Simulation summary

r2SCAN meta-GGA predicts that Ta₄AlC₃ MAX phase (ε_biax = +2.4% in the (0001) plane, all other strains zero) has a mean distance to the nearest neighbour of 2.306 Å, a shortest distance from Ta to its first shell of neighbours of 2.195 Å and a longest distance from Ta to its first shell of neighbours of 2.279 Å.
DFT (PBEsol) gives ordered Cd₀.₂₅Hg₀.₇₅Te [P4̄m2] (+3% shear, axes [100] and [001]) a mean distance to the nearest neighbour of 2.812 Å, a shortest distance from Cd to its first shell of neighbours of 2.806 Å and a longest distance from Cd to its first shell of neighbours of 2.819 Å.
PBE+D3(BJ) gives NaGaS2 [P-6m2] (on the lattice of InGaS2) a mean distance to the nearest neighbour of 2.467 Å and a mean distance from the Na site to its 4 nearest neighbours of 2.730 Å.
r2SCAN meta-GGA gives vanadium aluminium carbide MAX phase (+2.4% strain along [112̄0], no Poisson relaxation) a mean distance to the nearest neighbour of 2.193 Å, a shortest distance from Al to its first shell of neighbours of 2.742 Å and a longest distance from Al to its first shell of neighbours of 2.955 Å.
DFT (PBE) predicts that VRe₂Sn [Ama2] (at the lattice parameters of VMn₂Sn) has a mean distance to the nearest neighbour of 2.585 Å and a mean distance from the Re site to its first shell of neighbours of 2.719 Å.
DFT (PBEsol) predicts that 1T-Li₂MnO₂ (+1.5% strain along [0001], no Poisson relaxation) has a mean distance to the nearest neighbour of 2.000 Å, a shortest distance from Li to its first shell of neighbours of 1.940 Å and a longest distance from Li to its first shell of neighbours of 2.073 Å.
DFT (PBEsol) gives Co₂InCu [Cm] (at the lattice parameters of Co₂AgCu) a mean distance to the nearest neighbour of 2.461 Å and a mean distance from the In site to its 12 nearest neighbours of 2.629 Å.
DFT (PBE) predicts that HfZrGe2O8 [I-4] (-2.25% biaxial strain in the (001) plane, other dimensions held) has a mean distance to the nearest neighbour of 1.837 Å, a shortest distance from O to its first shell of neighbours of 1.782 Å and a longest distance from O to its first shell of neighbours of 1.784 Å.
DFT (PBE) gives tetragonal perovskite monostrontium ruthenate [I4/mcm] (ε_biax = -2.4% in the (001) plane, all other strains zero) a mean distance to the nearest neighbour of 2.082 Å, a shortest distance from O to its first shell of neighbours of 1.960 Å and a longest distance from O to its first shell of neighbours of 2.008 Å.
DFT (PBE) gives ordered Sc₀.₅Al₀.₅N [P4/mmm] (ε_biax = +3% in the (100) plane, all other strains zero) a mean distance to the nearest neighbour of 2.197 Å, a shortest distance from Al to its first shell of neighbours of 2.197 Å and a longest distance from Al to its first shell of neighbours of 2.239 Å.
DFT (PBEsol) predicts that ordered Sn₀.₁Ge₀.₉ [Imm2] (+2.25% strain along [100], no Poisson relaxation) has a mean distance to the nearest neighbour of 2.489 Å, a shortest distance from Ge to its first shell of neighbours of 2.472 Å and a longest distance from Ge to its first shell of neighbours of 2.641 Å.
DFT (PBEsol) gives ordered Ta₀.₅Nb₀.₅C [P6̄m2] (+4.5% shear, axes [112̄0] and [11̄00]) a mean distance to the nearest neighbour of 2.242 Å, a shortest distance from C to its first shell of neighbours of 2.240 Å and a longest distance from C to its first shell of neighbours of 2.273 Å.
DFT (PBEsol) predicts that BaCo2As2 [I4/mmm] (+4.5% biaxial strain in the (001) plane, other dimensions held) has a mean distance to the nearest neighbour of 2.552 Å, a shortest distance from Co to its first shell of neighbours of 2.325 Å and a longest distance from Co to its first shell of neighbours of 2.325 Å.
DFT (PBE) gives SnGeSi2O8 [P2/m] (+2.4% biaxial strain in the (001) plane, other dimensions held) a mean distance to the nearest neighbour of 1.874 Å, a shortest distance from Ge to its first shell of neighbours of 1.940 Å and a longest distance from Ge to its first shell of neighbours of 1.974 Å.
r2SCAN meta-GGA gives TiPtSi [Pnma] (ε_biax = +2.4% in the (100) plane, all other strains zero) a mean distance to the nearest neighbour of 2.516 Å, a shortest distance from Ti to its first shell of neighbours of 2.679 Å and a longest distance from Ti to its first shell of neighbours of 3.374 Å.
DFT (PBEsol) predicts that LuKTe2 [I4/mcm] (on the lattice of LuTlTe2) has a mean distance to the nearest neighbour of 3.062 Å and a mean distance from the K site to its 14 nearest neighbours of 3.756 Å.
DFT (PBEsol) gives Ti₃MoCN₃ [Amm2] (ε_biax = -3% in the (001) plane, all other strains zero) a mean distance to the nearest neighbour of 2.035 Å, a shortest distance from Mo to its first shell of neighbours of 2.062 Å and a longest distance from Mo to its first shell of neighbours of 2.249 Å.
PBE+D3(BJ) gives ordered Hf₀.₂Ti₀.₈Se₂ [P3̄m1] (+1.5% strain along [11̄00], no Poisson relaxation) a mean distance to the nearest neighbour of 2.570 Å, a shortest distance from Se to its first shell of neighbours of 2.553 Å and a longest distance from Se to its first shell of neighbours of 2.643 Å.
DFT (PBEsol) gives LaCu [Pm3̄m] (at the lattice parameters of LaAg) a mean distance to the nearest neighbour of 3.248 Å and a mean distance from the Cu site to its 8 nearest neighbours of 3.248 Å.
DFT (PBE) predicts that In₂GaAl₂P₅ [Cm] (ε_biax = -3% in the (010) plane, all other strains zero) has a mean distance to the nearest neighbour of 2.368 Å, a shortest distance from P to its first shell of neighbours of 2.324 Å and a longest distance from P to its first shell of neighbours of 2.517 Å.
DFT (PBE) predicts that rock-salt titanium mononitride (ε_biax = +3.6% in the (001) plane, all other strains zero) has a mean distance to the nearest neighbour of 2.125 Å, a shortest distance from Ti to its first shell of neighbours of 2.125 Å and a longest distance from Ti to its first shell of neighbours of 2.201 Å.
r2SCAN meta-GGA gives La₃NbO₇ [Cmcm] (+2.4% strain along [100], no Poisson relaxation) a mean distance to the nearest neighbour of 2.170 Å, a shortest distance from O to its first shell of neighbours of 2.003 Å and a longest distance from O to its first shell of neighbours of 2.460 Å.
DFT (PBE) gives NaCuO [I4/mmm] (-4.5% biaxial strain in the (100) plane, other dimensions held) a mean distance to the nearest neighbour of 1.981 Å, a shortest distance from Cu to its first shell of neighbours of 1.832 Å and a longest distance from Cu to its first shell of neighbours of 1.835 Å.
DFT (PBEsol) predicts that Mg₂SnGeO₆ [Cm] (ε_biax = -1.5% in the (100) plane, all other strains zero) has a mean distance to the nearest neighbour of 1.858 Å, a shortest distance from Ge to its first shell of neighbours of 1.710 Å and a longest distance from Ge to its first shell of neighbours of 1.849 Å.
DFT (PBEsol) predicts that tungsten monocarbide (WC) [P6₃mc] (at the lattice parameters of WN) has a mean distance to the nearest neighbour of 1.998 Å and a mean distance from the C site to its 4 nearest neighbours of 2.045 Å.
DFT (PBE) gives CsFeS₂ [Immm] (ε_biax = +3% in the (001) plane, all other strains zero) a mean distance to the nearest neighbour of 2.566 Å, a shortest distance from Fe to its first shell of neighbours of 2.224 Å and a longest distance from Fe to its first shell of neighbours of 2.242 Å.
DFT (PBE) predicts that ScAl₂N₃ [Cm] (at the lattice parameters of GaAl₂N₃) has a mean distance to the nearest neighbour of 1.884 Å and a mean distance from the Sc site to its 4 nearest neighbours of 2.014 Å.
DFT (PBE) gives CaRh2O4 [Fd-3m] (+4.5% shear strain between [001] and [110]) a mean distance to the nearest neighbour of 2.094 Å, a shortest distance from O to its first shell of neighbours of 2.069 Å and a longest distance from O to its first shell of neighbours of 2.257 Å.
DFT (PBEsol) predicts that PbSn₄Se₅ [I4/mmm] (+2.25% uniaxial deformation along [100]) (remark: doubtful: the k-mesh, or the interpolation on it, may be too coarse) has a mean distance to the nearest neighbour of 2.961 Å and a shortest distance from Se to its first shell of neighbours of 2.944 Å.
DFT (PBEsol) gives Pd₂NiGe₂Si [P4̄m2] (ε_biax = -3.6% in the (001) plane, all other strains zero) a mean distance to the nearest neighbour of 2.423 Å, a shortest distance from Ge to its first shell of neighbours of 2.494 Å and a longest distance from Ge to its first shell of neighbours of 2.848 Å.
DFT (PBE) gives a 2D slab of Mn₂PBiS₆ a mean distance to the nearest neighbour of 2.286 Å, a height between the outermost atoms of 3.478 Å, a lattice constant a of 6.230 Å and a mean distance from the Bi site to its 4 nearest neighbours of 2.697 Å.
DFT (PBEsol) gives In₃P₂Sb [I4̄m2] (at the lattice parameters of In₃As₂Sb) a mean distance to the nearest neighbour of 2.671 Å and a mean distance from the P site to its 4 nearest neighbours of 2.640 Å.